Ni$_5$MnTi$_2$O$_{12}$ (P1), double counting: following, bands: r2scan, kelvin: 600, wavelength: 633 by r2SCAN+DMFT at 600 K with no U on the anions, paramagnetic, at long wavelengths => long-wavelength refractive index from DMFT 2.73
VO (vanadium monoxide) (C2/m), double counting: following, bands: r2scan, kelvin: 600, wavelength: 633 by r2SCAN+DMFT at 600 K with no U on the anions, paramagnetic, at long wavelengths => long-wavelength refractive index from DMFT 2.55